With r²SCAN, we obtain for Al₂₆YB₅₄ (space group P6/mmm) an E_form of -0.05 eV per atom.
Calculations on Ir₂CoTc₄W (space group Amm2) with r²SCAN yield an E_form of -0.12 eV per atom.
Calculations on Lu6PtGe2Si7 (space group Pm) with r²SCAN yield an E_form of -0.75 eV per atom.
With r²SCAN, we obtain for SrB2C2 (space group P4/mbm) an E_form of -0.36 eV per atom.
With r²SCAN, we obtain for AgCa₂N (space group Cmcm) an E_form of -0.71 eV per atom.
Calculations on Ra2P2S6 (space group P-1) (no spin) with r2SCAN+rVV10 yield an E_form of -1.37 eV per atom.
With r²SCAN, we obtain for Mg10In2O13 (space group P-1) (no spin) an E_form of -2.69 eV per atom.
With r2SCANh, we obtain for Mn₇Y₈CaO₂₄ (space group P1̄) an E_form of -3.07 eV per atom.
With r2SCAN+rVV10, we obtain for Ru₄YCs₃Si₂P₂ (space group P4/mmm) an E_form of -0.72 eV per atom.
Calculations on PbZrO4 (space group P21) with r²SCAN yield an E_form of -2.32 eV per atom.
With r²SCAN, we obtain for ZnCo₂ (space group P4₃2₁2) an E_form of 0.03 eV per atom.
With GGA-PBEsol, we obtain for Au₂BaO₂ (space group I4₁/amd) an E_form of -1.15 eV per atom.
Calculations on Ga₈Pd₃Tb₃ (space group Imm2) with r²SCAN yield an E_form of -0.75 eV per atom.
With r2SCAN+rVV10, we obtain for VRuO₂F₆ (space group P1) an E_form of -2.29 eV per atom.
With r²SCAN, we obtain for Nb₃HfIn₃Ba₅O₁₈ (space group C2/m) an E_form of -2.92 eV per atom.
With HSE06, we obtain for Sr11PdTa8O32 (space group P2) an E_form of -2.94 eV per atom.